Simulation summary

Nb2W3C2N3 in P-6m2 was studied in GGA-PBEsol (remark: doubtful), where its c-axis electron-phonon resistivity at 300 K equals 179.9 μΩ cm.
YScCTe in P-6m2 (using the YScCSe cell parameters) was studied in r²SCAN (remark: doubtful), where its c-axis electron-phonon resistivity at 300 K equals 117.5 μΩ cm.
TaW2VP4 in P-6m2 was studied in GGA-PBEsol (remark: doubtful), where its c-axis electron-phonon resistivity at 300 K equals 14.78 μΩ cm.
ZrZnCu in P-6m2 (using the ZrAuCu cell parameters) was studied in GGA-PBEsol (remark: doubtful), where its c-axis electron-phonon resistivity at 300 K equals 22.92 μΩ cm and its electron-phonon coupling constant λ equals 0.742.
BaCaIr2N2 in P-4m2 was studied in r²SCAN (remark: doubtful), where its c-axis electron-phonon resistivity at 300 K equals 75.82 μΩ cm and its mean free path of electrons at 300 K equals 29.40 nm.
Within GGA-PBEsol, T′-phase La2CuO4 (under biaxial strain of +2% in the (001) plane) (remark: doubtful) is found to have a c-axis electron-phonon resistivity at 300 K of 32860 μΩ cm.
Within GGA-PBEsol, Y3Pd2Ga in P4/mmm (remark: doubtful) is found to have a c-axis electron-phonon resistivity at 300 K of 38.06 μΩ cm.
Ba2AuAl7 in P-4m2 was studied in r²SCAN, where its c-axis electron-phonon resistivity at 300 K equals 124.6 μΩ cm, its electron-phonon coupling constant λ equals 0.642 and its mean free path of electrons at 300 K equals 4.129 nm.
Within GGA-PBEsol, Sc4SnB2Se in P-6m2 (remark: doubtful) is found to have a c-axis electron-phonon resistivity at 300 K of 6020 μΩ cm.
Within r²SCAN, YScCdAg in P4mm is found to have a c-axis electron-phonon resistivity at 300 K of 77.99 μΩ cm.
SrAgSn in P6_3/mmc (using the BaAgSn cell parameters) was studied in GGA-PBEsol (remark: doubtful), where its c-axis electron-phonon resistivity at 300 K equals 229.5 μΩ cm.
fcc Pt (uniaxially strained by +3% along [111]) was studied in r²SCAN (remark: doubtful), where its c-axis electron-phonon resistivity at 300 K equals 14.93 μΩ cm and its electron-phonon coupling constant λ equals 0.875. In experiments on unstrained Pt (Fm-3m), the resistivity is 9.8 μΩ cm (293 K, conductivity) and the electron–phonon coupling constant is 0.6 (empirical, from tunnelling, Tc and specific heat).
Within r²SCAN, AlB2-type ZrB2 in P6/mmm (remark: doubtful: two programs disagree under PBEsol) is found to have a c-axis electron-phonon resistivity at 300 K of 5.921 μΩ cm. In experiments on it, the resistivity is 9.2 μΩ cm (AlB2 type, 293 K).
Within r²SCAN, CaLuNi2As2 in P-3m1 (remark: doubtful) is found to have a c-axis electron-phonon resistivity at 300 K of 532.4 μΩ cm.
Within r²SCAN, YSc3C2Te2 in P3m1 (remark: doubtful) is found to have a c-axis electron-phonon resistivity at 300 K of 233.6 μΩ cm.
Within r²SCAN, Ba2CuZnGa2 in P-6m2 (remark: doubtful) is found to have a c-axis electron-phonon resistivity at 300 K of 245.8 μΩ cm.
Sr2PdCuAs2 in P-6m2 was studied in r²SCAN, where its c-axis electron-phonon resistivity at 300 K equals 16550 μΩ cm.